Computed values

N(CH3)2–NiSi(010) adsorption system (nickel/silicon surface termination, Miller indices in the b < a < c setting) by rev-vdW-DF2 (remark: this method missed its lab check) => formation energy (against CH4(g), NH3(g) and H2(g)) 0.68 eV
HNMe2 adsorbed on chlorinated α-Al2O3(0001), with 5.1 terminal Cl and 5.1 bridging OH per nm², coverage 0.73 per nm², reacted: C2H8N (with H from the surface, unbound) by r2SCAN+rVV10 (remark: not checked against measurements; other products may be lower) => reactive adsorption energy from the gas (negative if exothermic) -2.11 eV